Computed values

Crystal  Case  Functional  Remark  Transition level above valence band of 4H-SiC (0/-1) [eV]
interstitial oxygen close to the interface of SiO$_2$ with the (1$\bar{1}$00) face of 4H-SiC  0.0 Å into the 4H-SiC from interface 2, bonded to 2 Si at charge +1, bonded to 2 Si at charge -2  HISS  one site in one model; one charge is only metastable; its rebonding leaves an atom further out short of a bond; the defect moves or rebonds away from this site; its depth differs with its charge; the same calculation in HSE06 missed its lab check  3.95